Computed values

Crystal; Symmetry; Case; Method; Remark; Result
polar o-ZrO₂ with 3.12% of the cations replaced by Sr and 1.56% of the O sites left vacant as compensation; -; (111) film at +1% biaxial strain, one quasi-random Zr31SrO63 cell, single domain, axis 1 the long one and 3 along the polarization as counted from fluorite; r2SCAN+rVV10; not checked against measurements; "elastic constant C44 81 GPa; elastic constant C55 74 GPa; elastic constant C66 105 GPa"
INT2 for Mo–O bond cleavage in MoO₂(OH)-OMoO₂OH (MoO₃ cluster model) by aqueous HF₂⁻; -; "3 further explicit waters, etchant at 1 mol/L, a path on which the metal first binds the new group; at this point: with the bond whole and a new group other than water on the metal"; B3LYP-D4/C-PCM; -; interatomic distance r(Mo-O) for the bond to the departing group 1.920 Å
[Zr(C₂H₆O₇P₂)(H₂O)₆]2+ cation in aqueous media; -; "square antiprismatic, singlet, ligand bound by 2 phosphoryl O, protonated at alcohol O and phosphoryl O ×2; ligand, in any protonation state: 1-hydroxyethane-1,1-diphosphonate"; B3LYP-D4/C-PCM with no outer waters; -; "shortest bond length from Zr to the ligand's phosphoryl O 2.065 Å; longest bond length from Zr to the ligand's phosphoryl O 2.110 Å; shortest Zr–O(aqua) bond length 2.252 Å; length of the longest zirconium–water bond 2.287 Å"
organosilicate glass (SiCOH) with two methyl groups to three Si (modelled as Si27C18O45H54); -; reaction Si-CH3 + HF → Si-F + CH4 of one molecule with one Si-CH3 bond, at one 1.83 Å bond picked for a low transition state, with the attacked Si bonded to 3 O and 1 C, and the leaving C to 3 H and 1 Si at angles of 110°, 111° and 113° to the bond; r2SCAN on r2SCAN+rVV10 geometries; "not checked against measurements; the glass is a bond-switching model"; E(pre-reaction complex) − E(empty glass) − E(free molecule) -0.33 eV
amorphous InGaZnO4 (cooled at 3 K/ps); -; "Ga atom (bonded to 5 O; 3.72 Å from the defect) at interstitial H (charge -1; as H on metal; nearest metals Zn at 1.8 Å, In at 1.9 Å, Zn at 2.5 Å, In at 3.4 Å and Zn at 3.5 Å)"; LAK on r2SCAN geometries; "such values missed their lab check; a learned potential made the glass; usually not the lowest form at this charge; includes a lasting rearrangement of the glass"; ⁷¹Ga quadrupolar coupling constant C_Q 25.1 MHz
gaseous TeO2F; -; name: fluorodioxotellurium; ωB97M-V//ωB97X-D3(BJ); not checked against measurements; "ionization energy without geometry relaxation 11.12 eV; AIE (cation rearranges) 9.91 eV; vertical electron affinity 3.94 eV; anion vertical detachment energy 4.51 eV"
(100)-oriented orthorhombic Hf₀.₅Zr₀.₅O₂ on amorphous SiO₂; -; "O atom (bonded to 2 Hf at 2.06 to 2.11 Å and 1 Zr at 2.14 Å; 2.7 Å from the defect's centre; 5.7 Å into the orthorhombic Hf0.5Zr0.5O2 from the interface) at an O vacancy (charge +1; spin moment 1 μB; 3.0 Å into the orthorhombic Hf0.5Zr0.5O2 from the interface) in a stack"; r2SCAN ΔSCF on HSE06 geometries; "atoms' shifts narrowly missed their lab check; one small model of the interface; the alloy is an ordered stand-in; the mean of any spin-split line"; core-level O 1s binding-energy shift (relative to the mean line inside the orthorhombic Hf0.5Zr0.5O2 without the defect) 0.09 eV
m-hafnia; -; interstitial Ru (Ruᵢ), net spin 0 μB at charge 0 and 1 μB at charge -1, in a metastable form at charge -1; HISS; "one charge is never the lowest (negative U); such barriers missed their lab check, and real ones can be far lower"; "E_b,n (classical, CC diagram, q = 0 before capture) 0.03 eV; ΔE_b for e⁻ capture (Marcus), initial charge state 0 0.03 eV"
H-terminated Ge(100)-(2×1) (one H per dimer atom); -; "band of the C-H stretch of CH2 bonded to C and N (the higher in wavenumber of 2 such; one mode per cell) at the reacting site after the step Ge-H* + Hf(NEtMe)4 → Ge-Hf(NEtMe)3* + HNEtMe, 1.3 nm² cell"; rev-vdW-DF2; "not checked against measurements; the product may have lower forms"; absolute IR intensity A per cell (E-field perpendicular to the surface) 0.1 km/mol
the gas-phase ligand exchange ZnCl2 + AlH(CH3)2 → ZnHCl + Al(CH3)2Cl; -; -; ωB97X-D3(BJ); -; "Zn–Cl interatomic distance for the bond that reacts in the first reactant 2.08 Å; Mayer bond index for the Zn-Cl bond that reacts in the first reactant 1.10; q_Hirshfeld(Zn) in the first reactant 0.56 e; second reactant's reacting Al–H bond length 1.59 Å; Al-H Mayer BO (reacting bond, reactant 2) 0.94; Hirshfeld (stockholder) charge of aluminum in the second reactant 0.55 e"
tetragonal MoSi₂ (molybdenum disilicide); I4/mmm; freestanding 1.81 nm (110) film, 8 atomic layers, with 5.6 N atoms/nm² adsorbed in an ordered layer on the top face, 300 K, current along [1-10]; RPBE on rescaled r2SCAN geometries; not checked against measurements; "Sharvin conductance per unit width 5.33 G₀/nm; ballistic conductance per unit area 0.226 ×10¹⁵ S/m²; Sharvin conductance per unit area relative to the bulk value 1.95; CRTA conductivity divided by the bulk value at identical τ 0.933; ballistic conductance relative to the clean film along the same crystal direction 0.786"
amorphous mixed oxide of indium, gallium and zinc in the atomic proportions 4:2:3; -; "Ga atom (bonded to 4 O; 3.42 Å from the defect) at interstitial H (charge -1; as H on metal; nearest metals In at 2.0 Å, In at 2.0 Å, In at 2.3 Å, Zn at 3.0 Å and Zn at 3.0 Å)"; DFT (r2SCAN); "such values missed their lab check; a learned potential made the glass; usually not the lowest form at this charge; includes a lasting rearrangement of the glass"; "⁷¹Ga quadrupolar coupling constant C_Q 20.6 MHz; electric-field-gradient (EFG) asymmetry η 0.49"
C-type yttria; -; N–F defect pair (N_O–F_O), in its lowest form at each charge; hybrid DFT (HSE06); "the supercell may bias an open shell's anisotropy; its two charges lie on unlike sites or axes; not checked against measurements"; "ε(+1/0) − E_VBM at ΔV/V = -1.5% (hydrostatic) 2.124 eV; ε(+1/0) − E_VBM at ΔV/V = +1.5% (hydrostatic) 2.129 eV; E_v-referenced +1/0 charge-state transition energy at -2% biaxial strain in the (001) plane, most favourable orientation 2.140 eV; E_v-referenced +1/0 charge-state transition energy at +2% biaxial strain in the (001) plane, most favourable orientation 2.115 eV; (+1/0) charge transition level above the VBM at -1% strain under uniaxial stress along [110], most favorable defect orientation 2.121 eV; (+1/0) charge transition level above the VBM at +1% strain under uniaxial stress along [110], most favorable defect orientation 2.126 eV"
fourth transition state in the aqueous cleavage of the Si-N bond of SiH2(NH2)-NHSiH3 (a cluster model of hydrogen-rich nitride or polysilazane) by F⁻; -; "3 further explicit waters, etchant at 1 mol/L, associative path; at this point: H transfer"; ωB97M-V/SMD//B3LYP-D4; -; "Wiberg bond index of the Si–N bond to the leaving group 0.48; intrinsic atomic orbital (IAO) charge on the Si center 1.31 e; q_IAO(leaving N) -1.04 e"
amorphous In-Zn-O with In:Zn = 5:1; -; "In atom (neighbours O at 2.01, 2.19, 2.19, 2.20 and 2.47 Å; H at 1.95 Å; nearest metal Zn at 2.96 Å; 1.95 Å from the defect) at an O vacancy holding two H (charge +1; as two H on metals; the missing O was bonded to 4 In and 1 Zn; nearest metals Zn at 1.9 Å, In at 2.4 Å, In at 2.6 Å, In at 2.8 Å and In at 2.8 Å)"; DFT (r2SCAN); "a learned potential made the glass; the structure isn't a minimum in HSE06; this method's Ga and In couplings were 30 to 70% too small in two measured radicals; the isotropic part lacks core polarization; this form is never the stable one in HSE06"; "¹¹⁵In isotropic hyperfine coupling constant 264 MHz; A_min(¹¹⁵In) (hyperfine principal value of smallest magnitude) 241 MHz; principal value of A(¹¹⁵In) with the second-largest magnitude 244 MHz; strongest principal hyperfine coupling to the indium-115 nucleus 308 MHz"
(011̄2) InF₃; -; ligand transfer F* + Sn(acac)2 → acac* + SnF(acac), which hands acac to a top In atom (originally bonded to 6 F), 1.17 nm² cell; r2SCAN+rVV10; -; zero-point contribution to the reaction energy with reactants and products both at infinite separation 0.00 eV